Calculated properties

Zn2Co2Ge in #164, -2.4% uniaxial strain along [11-20] by MACE-MPA-0 (machine-learned potential) (remark: without LO-TO splitting) => highest-frequency Γ mode without LO–TO splitting 276 cm⁻¹
SnGdO in #129 by DFT-HSE06 => density of states within about 0.2 eV of the Fermi energy 0.188 states/eV per atom, near-EF spin polarization 1.10 %, isotropic shear modulus μ (Hill approximation) 36.03 GPa, Hill-averaged Young's modulus 92.73 GPa, elastic stiffness coefficient c11 125.9 GPa, elastic stiffness coefficient c12 39.01 GPa